Calculated properties

- aqueous [Sr(C3H2O4)(H2O)7], square antiprismatic, singlet, ligand bound by 1 carboxyl O; ligand, in any protonation state: malonate: ωB97M-V/SMD//B3LYP-D4 with no outer waters Sr IAO atomic charge 1.78 e, intrinsic-atomic-orbital partial charge of the malonate ligand -1.72 e, IAO group charge averaged over the water ligands -0.01 e, intrinsic atomic orbital (IAO) charge of the most positive hydrogen 0.423 e